| formula | space group | case | method | calculated band gap [eV] |
|---|---|---|---|---|
| CsBr2 (cesium bromide) | C2/m | - | HSE06 | 3.23 |
| Mo-Co-Au compound MoCo2Au2 | P-3m1 | - | HSE06 | 0.00 |
| NaHSe (sodium hydrogen selenide) | C2 | - | PBEsol+SOC | 2.44 |
| ScInGaN3 (scandium indium gallium nitride) | P3m1 | +0.75% uniaxial strain parallel to [0001] | HSE06 | 2.76 |